{"formula": "oxygen vacancy after H addition in the near-interface region of Al2O3 (amorphous) on In2O3(001) (bixbyite)", "case": "1.2 Å into the amorphous Al2O3 from interface 1", "xc": "TASK", "remark": "one site in one model; shallow levels aren't counted; the passivant doesn't stay bonded at the defect; includes a wider rearrangement of the stack; its depth differs with its charge", "thermodynamically stable charge state q at E_F = E_v of bixbyite In2O3 [e]": 3, "charge state of lowest formation energy with E_F at the CBM of In2O3 in the bixbyite structure [e]": 1}